Simulation summary

Zr₂TiNiSi₄ (Pm, No. 6) by PET-OMat-S (machine-learned potential) → K0 138 GPa
Li₂VNbO₆ (R3, No. 146), using the Li₂TaNbO₆ cell parameters by DFT-HSE06 → calculated energy gap 3.91 eV
hexagonal La2O3 (P-3m1) by GW (G0W0@PBE) → calculated energy gap 5.46 eV [lab value: band gap 6.0 eV]
epsilon-iron, +1.5% equibiaxial strain in (0001) by PET-MAD-S 1.6 (machine-learned potential) → lowest zone-centre optic mode frequency (negative when imaginary) 243.3 1/cm
Ta3CN2 (Pmm2), -2.4% uniaxial strain along [100] by SCAN → V/N 11.3 A^3/atom
CrBrCl (P4/nmm, No. 129) by PET-OMat-S (machine-learned potential) → V/N 22.8 A^3/atom
Nb₃Mo₃PtAl (Pmm2, No. 25), -3% uniaxial strain parallel to [100] by DFT-PBEsol → V/N 15.7 A^3/atom
CoNi₂Sn₆ (P3̄m1, No. 164) by WC → density of states within about 0.2 eV of the Fermi energy 0.460 states/eV per atom